Calculations on the BaFeRhAs₂(100) surface (space group I-4m2, No. 119) (7.9 Å film) with r²SCAN yield a DOS within ~0.2 eV of E_F of 0.480 states/eV per atom, a spin polarisation near the Fermi level of 36.10 % and a largest local magnetic moment (spin contribution) of 2.661 μB.
Calculations on the (101) surface of Pd4AuCu (space group P4/mmm) (10.7 Å film) with r²SCAN yield a DOS within ~0.2 eV of E_F of 1.220 states/eV per atom.
Calculations on the TiAu₃Zn₂(110) surface (space group P4/mmm, No. 123) (4.3 Å film) with PBEsol yield a DOS within ~0.2 eV of E_F of 0.642 states/eV per atom, a spin polarisation near the Fermi level of 14.21 % and a largest local magnetic moment (spin contribution) of 1.039 μB.
With r2SCAN+D3(BJ), we obtain for Zr₂RuGe₂ (space group P4/mbm, No. 127) a DOS within ~0.2 eV of E_F of 0.314 states/eV per atom.
Calculations on the (110) surface of Sc5CoNi4 (space group P4/mmm) (6.6 Å film) with PBEsol yield a DOS within ~0.2 eV of E_F of 0.763 states/eV per atom and a largest local magnetic moment (spin contribution) of 0.000 μB.
Calculations on the (0001) surface of Y2Pd6B (space group R-3m) (18.5 Å film) with r²SCAN yield a DOS within ~0.2 eV of E_F of 0.455 states/eV per atom.
With HSEsol, we obtain for a (10-10) film of BaSr (about 11 Å thick, with Ca for the outermost Ba) a DOS within ~0.2 eV of E_F of 1.037 states/eV per atom.
With HISS, we obtain for the PdNi₂Al₃(101) surface (space group P4/mmm, No. 123) (8.3 Å film) a DOS within ~0.2 eV of E_F of 0.419 states/eV per atom.
Calculations on BaCd (space group Pm-3m, No. 221) with LDA yield a DOS within ~0.2 eV of E_F of 0.746 states/eV per atom and an average band velocity magnitude at E_F of 6.027 10⁵ m/s.
Calculations on the YFe₂Ge₂(100) surface (space group I4/mmm, No. 139) (7.9 Å film) with HSE06 yield a DOS within ~0.2 eV of E_F of 0.274 states/eV per atom, a spin polarisation near the Fermi level of 32.14 % and a largest local magnetic moment (spin contribution) of 2.795 μB.
Calculations on NbIr₄Al₅ (space group P4/mmm, No. 123) with r2SCAN+SOC yield a DOS within ~0.2 eV of E_F of 0.228 states/eV per atom.
Calculations on the NbNi(110) surface (space group P4/mmm, No. 123) (7.6 Å film) with LDA yield a DOS within ~0.2 eV of E_F of 1.383 states/eV per atom.
Calculations on a (110)-oriented film of MoRu₃Si₂ (about 8 Å thick (on the ordered crystal's own axes)) with HSE06 yield a DOS within ~0.2 eV of E_F of 0.302 states/eV per atom.
Calculations on Nb₄AlC₂P (space group P-6m2, No. 187) with LDA yield a DOS within ~0.2 eV of E_F of 0.387 states/eV per atom.
With HSE06, we obtain for the (101) surface of Ti4Fe (space group I4/m) (11.0 Å film) a DOS within ~0.2 eV of E_F of 0.607 states/eV per atom.
Calculations on the Ru₂PtAg(11-20) surface (space group R3m, No. 160) (5.4 Å film) with r2SCAN+SOC yield a DOS within ~0.2 eV of E_F of 1.102 states/eV per atom.
With r2SCAN+SOC, we obtain for the TiV₂Ir(110) surface (space group Ama2, No. 40) (9.8 Å film) a DOS within ~0.2 eV of E_F of 1.044 states/eV per atom.
With PBEsol, we obtain for Hf₃NbCN₂ (space group Imm2, No. 44) a DOS within ~0.2 eV of E_F of 0.444 states/eV per atom, a VRH shear modulus G of 122.5 GPa, a VRH Young's modulus of 314.4 GPa, a VRH Poisson's ratio of 0.283, a polycrystalline longitudinal sound velocity of 5.753 km/s and a shear sound speed (polycrystalline) of 3.164 km/s.
With r²SCAN, we obtain for the Ti₂Pt₃Zn(100) surface (space group C2/m, No. 12) (4.1 Å film) a DOS within ~0.2 eV of E_F of 0.618 states/eV per atom, a spin polarisation near the Fermi level of 18.29 % and a largest local magnetic moment (spin contribution) of 0.293 μB.
With PBEsol, we obtain for a (11-20)-oriented film of Co₃Cu (about 7 Å thick ({110} on the underlying cubic axes), with Pt for the outermost Cu) a DOS within ~0.2 eV of E_F of 1.032 states/eV per atom, a spin polarisation near the Fermi level of -71.59 % and a largest local magnetic moment (spin contribution) of 1.891 μB.
With r²SCAN, we obtain for the NbRhCoGa(110) surface (space group F-43m, No. 216) (10.7 Å film) a DOS within ~0.2 eV of E_F of 0.409 states/eV per atom, a spin polarisation near the Fermi level of 19.34 % and a largest local magnetic moment (spin contribution) of 1.563 μB.
Calculations on Ta₄Nb₅Rh (space group P4/mmm, No. 123) with PBEsol yield a DOS within ~0.2 eV of E_F of 1.051 states/eV per atom, a VRH shear modulus G of 49.95 GPa, a VRH Young's modulus of 138.5 GPa, a C11 of 270.7 GPa, a C12 of 177.0 GPa and a C13 of 162.6 GPa.
With PBEsol, we obtain for ordered CoGe₀.₂Si₀.₈ (space group P4/m, No. 83) a DOS within ~0.2 eV of E_F of 0.693 states/eV per atom.
With MS0, we obtain for ZrAgAl (space group P6₃/mmc, No. 194) a DOS within ~0.2 eV of E_F of 0.857 states/eV per atom.